[LAK on r²SCAN geometries] amorphous InGaZnO4 of low density (4.75 g/cm³), H atom (of a hydroxyl; nearest O at 0.974 and 2.06 Å; its O has Zn at 1.95 Å (which has 3 O), In at 2.13 Å (4 O)) at an O vacancy holding two H (charge +2; as one H on metal and a hydroxyl; the missing O was bonded to 2 In and 1 Ga; nearest metals Ga at 1.7 Å, In at 2.0 Å, In at 2.3 Å, In at 3.6 Å and Zn at 4.6 Å) (remark: such values missed their lab check, which had only other elements; a learned potential made the glass): quadrupolar coupling C_Q(²H) = 0.270 MHz, quadrupole asymmetry parameter η = 0.07